First-principles data

- α-cristobalite SiO2(101) slab with single (Q3) silanols at a coverage of 4.9 nm⁻², Cl atom (in ClOV; bonded to V) of the adsorbed product of the step O-VOCl2* + H → O-VOCl* + HCl (earlier: VOCl3 binds at O-H and loses Cl as HCl), adsorption density 0.61 nm⁻²: r2SCAN ΔSCF on r2SCAN+rVV10 geometries (remark: not checked against measurements; the product may have lower forms) core-level Cl 2p3/2 binding-energy shift (relative to Cl bonded to V in gaseous VOCl3) -1.78 eV, initial-state part of the Cl 2p3/2 shift (relative to Cl bonded to V in gaseous VOCl3) -1.40 eV, final-state (screening) part of the Cl 2p3/2 shift (relative to Cl bonded to V in gaseous VOCl3) -0.38 eV
- bimolecular gas-phase abstraction step SiCl3 + HfI4 → SiCl3I + HfI3: transition-state theory with Eckart tunneling on ωB97M-V//ωB97X-D3(BJ) (remark: not checked against measurements; part of the path wasn't followed, so the barrier may be higher; strong spin-orbit coupling is left out) log10 of the rate constant in cm³ molecule⁻¹ s⁻¹ (100 °C, high-pressure limit) -17.7, log10 of the rate constant in cm³ molecule⁻¹ s⁻¹ (200 °C, high-pressure limit) -17.1, log10 of the rate constant in cm³ molecule⁻¹ s⁻¹ (300 °C, high-pressure limit) -16.6, log10 of the rate constant in cm³ molecule⁻¹ s⁻¹ (400 °C, high-pressure limit) -16.3
- Si-site vacancy close to the SiO2/4H-SiC interface, model 4 with SiO2 on both polar faces, 4H-SiC(000-1)/SiO2, C face, interface 2, 1.3 Å inside the SiC, site coordination 4 C: HSE06 (remark: one site in one model) net spin moment (charge state -3) 1 μB, shortest distance across the vacancy, C-C (charge state -3) 3.33 Å, largest Hirshfeld spin of one atom, on C (charge state -3) 0.56 μB
- m-HfO2, V_O-Al_Hf pair, 3-fold Hf-coordinated O site, mean distance 2.08 Å, total magnetic moment 0 μB for q = +1 and 1 μB for q = 0: r²SCAN (remark: the host also self-traps holes; such barriers missed their lab check, and real ones can be far lower) classical capture barrier from the configuration-coordinate curves (hole capture at charge 0) 1.39 eV, Marcus capture barrier (hole capture at charge 0) 1.27 eV